W_4 on hydroxylated monoclinic HfO2(-111) (2.3 terminal, 2.3 bridging OH per nm²), energetically best arrangement flat on the substrate
functional: r2SCAN+rVV10
minimum intra-cluster W-W bond length: 2.32 Å
nearest-neighbour distance to surface O: 2.14 Å
overall charge state of the cluster from Bader charge analysis: 0.65 e
cluster net spin magnetic moment from Hirshfeld analysis: 0.0 Bohr magnetons
adhesion energy relative to the free cluster frozen in its supported geometry (positive = bound): 6.46 eV